DFT results

formula & space group & method & remark & result \\
\hline
orthorhombic Sr$_2$CrO$_3$ & Immm & r²SCAN0 & - & computed minimum direct band gap 3.99 eV; density 5.19 g/cm³ \\
trigonal BaIn$_2$SiSe$_2$S$_4$ & P3$_1$ & HSE06+D3 & - & computed minimum direct band gap 3.01 eV; computed band gap in the presence of spin-orbit coupling 2.99 eV; density 4.52 g/cm³; ΔE vs. competing phases 34 meV per atom \\
GaGeO3 & P-31m & hybrid DFT (HSE06) & - & computed minimum direct band gap 4.03 eV; computed band gap in the presence of spin-orbit coupling 3.93 eV \\
cubic KMg$_4$Te$_4$I & P2$_1$3 & hybrid DFT (HSE06) & - & computed minimum direct band gap 3.12 eV \\
Ge3SiO8 & I-42m & hybrid DFT (HSE06) & - & computed minimum direct band gap 5.05 eV; computed band gap in the presence of spin-orbit coupling 4.82 eV \\
β-ThSiO$_4$ & - & hybrid DFT (HSE06) & - & computed minimum direct band gap 7.03 eV \\
AgBSe2 & I-42d & hybrid DFT (HSE06) & - & computed minimum direct band gap 2.56 eV; computed band gap in the presence of spin-orbit coupling 2.52 eV \\
cubic Sc$_3$InO$_6$ & Ia-3 & hybrid DFT (HSE06) & - & computed minimum direct band gap 4.80 eV; computed band gap in the presence of spin-orbit coupling 4.70 eV; density 4.72 g/cm³; ΔE vs. competing phases 20 meV per atom \\
tetragonal DyZnAsO & P4/nmm & hybrid DFT (HSE06) & 4f levels left out & computed minimum direct band gap 1.75 eV; computed band gap in the presence of spin-orbit coupling 1.65 eV \\
orthorhombic LaDyO$_3$ & Pnma & hybrid DFT (HSE06) & 4f levels left out & computed minimum direct band gap 6.31 eV \\
monoclinic Bi$_2$Cr$_3$O$_{12}$ & C2/c & hybrid DFT (HSE06) & - & computed minimum direct band gap 2.74 eV; computed band gap in the presence of spin-orbit coupling 2.45 eV \\
rhombohedral Ge$_4$TeSe$_3$ & R3m & r²SCANh & - & computed minimum direct band gap 0.94 eV; density 5.11 g/cm³; ΔE vs. competing phases 93 meV per atom \\
La2W3O12 & C2/c & hybrid DFT (HSE06) & - & computed minimum direct band gap 5.43 eV \\
Al16P8I13Br11 & P1 & hybrid DFT (HSE06) & - & computed minimum direct band gap 3.05 eV \\
LiAgSiS3 & P21/c & hybrid DFT (HSE06) & - & computed minimum direct band gap 3.91 eV \\
tetragonal BeGaAlGeN$_4$ & I-4 & HSEsol & - & computed minimum direct band gap 4.45 eV; density 4.95 g/cm³; ΔE vs. competing phases 29 meV per atom \\